At the PBEsol level, Si: the Si(001) surface with 4 O added, structure 9a1e33 shows an energy change from the start of -0.85 eV.